DFT results

Task: estimate the HSE06 on r²SCAN geometries result for an O atom (bonded to 2 In and 1 Ga at 1.88 to 2.16 Å) in amorphous InGaZnO₄ (a-InGaZnO₄) (pristine, quenched model 5) (remark: such values missed their lab check; a learned potential made the glass).
Answer: ¹⁷O NMR quadrupolar coupling parameter C_Q 4.46 MHz